Calculated properties

Crystal & Symmetry & System & Functional & Remark & Result \\
\hline
Ag$_3$Hg$_2$In$_3$Te$_8$ & P-4, #81 & - & HSE06 hybrid DFT & - & calculated bandgap 0.69 eV \\
Nb$_2$B$_3$ & Cmcm, #63 & (170) slab & r2SCAN meta-GGA & - & WF 4.43 eV \\
Ti$_3$W$_{13}$ & Pm-3m, #221 & - & r2SCAN meta-GGA & - & B$_0$ 277 GPa \\
Mn$_4$Fe$_2$Ga$_3$ & I4/mmm, #139 & - & r2SCAN meta-GGA & - & max. atomic moment 3.66 Bohr magnetons; μ_0M_s 0.00 T; magnitude of the spin polarisation of the Fermi-level density of states 0.00 %; FM stabilisation energy against the most favourable competing order -77 meV per magnetic atom \\
Cu4HfTe4 & I-42m & (001) surface & r2SCAN+rVV10 & - & surface energy γ 0.60 J m-2 \\
Y$_4$Ti$_3$SnO$_{14}$ & R-3m, #166 & (10-17) slab & r2SCAN meta-GGA & - & surface energy γ 1.28 J m-2 \\
Co4Al3Ge & Im-3m & - & r2SCAN meta-GGA & - & heat of formation -0.41 eV/atom \\
U$_2$RhGa$_3$ & P6$_3$/mmc, #194 & - & r2SCAN meta-GGA & - & cell volume per atom 18.3 A^3/atom \\
RhPdSn & Pnma, #62 & (100) slab & the study of adsorption in HSE06 (starting from r2SCAN's structures) & - & CO adsorption energy (HSE06) -1.771 eV \\
TmRuSn$_2$ & Cmcm, #63 & - & r2SCAN meta-GGA & 4f moments left out & magnetic moment 0.00 Bohr magnetons per atom \\
In$_2$Ti$_2$O$_7$ & Fd-3m, #227 & (100) slab & r2SCAN meta-GGA & perhaps lowered by a distortion & surface energy γ 1.07 J m-2 \\
Al2Te4O11 & P21/c & - & HSE06 hybrid DFT & - & calculated min. direct gap 4.17 eV; calculated density 5.02 g cm⁻³; signed distance to the hull of all other phases (positive above) 0 meV atom⁻¹ \\
Hg$_5$O$_4$Cl$_2$ & Ibam, #72 & - & DD-r2SCANH with spin-orbit coupling & - & energy by which the lowest direct gap exceeds the band gap with the DD-r2SCANH functional 0.12 eV \\
gamma-Sr$_2$GeSe$_4$ & - & - & r2SCAN meta-GGA & - & lowest antisite pair formation energy 2.57 eV \\
ZrTi$_2$O & Cmmm, #65 & neutral O vacancy ($\mathrm{V_{O}}$) & r2SCAN meta-GGA & - & vacancy-induced Δμ$_{tot}$ 0.00 Bohr magnetons \\
AuCu3-type NdPt$_3$ & - & compare: structure & RPBE against the same structure relaxed again & - & DFT-RPBE total energy minus that of the lower structure reported for this attempt 73 meV atom⁻¹ \\